We ran rMS-RPBEl on a neutral Cu-on-Ag antisite (Cu_Ag) in W2Ag2CuAl3 [P4mm] (32-atom supercell) and found that its density of states within about 0.4 eV of the Fermi energy is 0.594 states/eV per atom.

When a Zn dopant on an Al site (Zn_Al) in ZrRuAl [P31m] (1 out of 9) is calculated with optB88-vdW, the density of states within about 0.4 eV of the Fermi energy is 0.700 states/eV per atom.

When Ru substituting for Sn in Ta3Sn [Pm-3n] (1 in 8) is calculated with r2SCAN+D3(BJ)-ATM+SOC, the density of states within about 0.4 eV of the Fermi energy is 0.878 states/eV per atom.

When a neutral Ge vacancy (V_Ge) (site 1 of 4) in GeSiC [P1] (48-atom supercell) is calculated with GGA-PBEsol, the density of states within about 0.4 eV of the Fermi energy is 0.163 states/eV per atom.

We ran r²SCAN on a neutral Ni vacancy (site 2 of 2) in Sc5PdNi4 [P4/mmm] (40-atom cell) and found that its density of states within about 0.4 eV of the Fermi energy is 0.663 states/eV per atom.

We ran N12 on Ba2PtZn2 [C2/m] and found that its density of states within about 0.4 eV of the Fermi energy is 0.646 states/eV per atom.

When a neutral Cr vacancy (Vac_Cr) in V3Cr2Al2 [R-3m] (28-atom supercell) is calculated with GGA-PBEsol, the density of states within about 0.4 eV of the Fermi energy is 1.057 states/eV per atom, the electron spin polarization in an energy window around EF is 3.19 %, the total magnetic moment per cell is 2.93 μ_B and the maximum local spin moment is 0.928 μ_B.

When CdSe [Fm-3m] is calculated with TM (remark: doubtful: the average over energy may be far from the value at the Fermi level itself, and can even change the other way), the density of states within about 0.4 eV of the Fermi energy is 0.297 states/eV per atom.

When P substituting for N (4-fold site) in Nb4N5 [I4/m] (5% P) is calculated with GGA-PBEsol, the density of states within about 0.4 eV of the Fermi energy is 0.289 states/eV per atom.

When a neutral C vacancy (V_C) (site 3 of 3) in TiTa3Nb2C3 [P3m1] (36-atom supercell) is calculated with optB88-vdW, the density of states within about 0.4 eV of the Fermi energy is 0.540 states/eV per atom.

When a Zr dopant on a Sr site (Zr_Sr) in SrZn4Si3 [P4/mmm] (1 out of 4) is calculated with r²SCAN, the density of states within about 0.4 eV of the Fermi energy is 0.256 states/eV per atom.

We ran HSE on O substituting for N (site 3 of 5) in Hf3Nb4C2N5 [P1] (1 in 10) (remark: doubtful: the cells may differ in a second way, such as a distortion that only some of them made, so their differences needn't come from the stated change) and found that its density of states within about 0.4 eV of the Fermi energy is 0.209 states/eV per atom.

We ran r2SCAN+rVV10 on a neutral Y vacancy in CaY6Se8 [Fm-3m] (60-atom cell) (remark: doubtful) and found that its density of states within about 0.4 eV of the Fermi energy is 0.311 states/eV per atom.

We ran rVV10 on TaS2 [R-3m] and found that its density of states within about 0.4 eV of the Fermi energy is 0.472 states/eV per atom, its Voigt–Reuss–Hill shear modulus is 22.80 GPa, its aggregate Young's modulus Y (VRH) is 58.83 GPa, its C11 is 151.7 GPa, its C12 is 36.52 GPa and its C13 is 13.21 GPa.

When Cu substituting for Ru in TaMn4Ru [F-43m] (1 in 4) is calculated with GGA-PBEsol (remark: doubtful: the average over energy may be far from the value at the Fermi level itself, and can even change the other way), the density of states within about 0.4 eV of the Fermi energy is 1.247 states/eV per atom.

When Y2InP [R-3m] is calculated with HSEsol, the density of states within about 0.4 eV of the Fermi energy is 0.378 states/eV per atom.